DFT results

At the DFT-LDA level, CaCdOS (space group P63mc) shows a mean atomic volume of 18.5 Å³ per atom.